Simulation summary

Ti₂PS₂ (space group C2/m) was studied in r2SCAN+D3(BJ), where its cell volume per atom equals 17 A^3/atom. Within r2SCAN meta-GGA, InGa5Sb6 (space group P3m1) is found to have a lattice parameter a of 4.368 Å, a lattice constant c of 21.68 Å, a mass per unit volume of 5.534 g/cc, a ⟨d_NN⟩ of 2.674 Å, a minimum distance from In to its nearest neighbors of 2.756 Å and a longest In–neighbour distance in the first coordination sphere of 2.830 Å.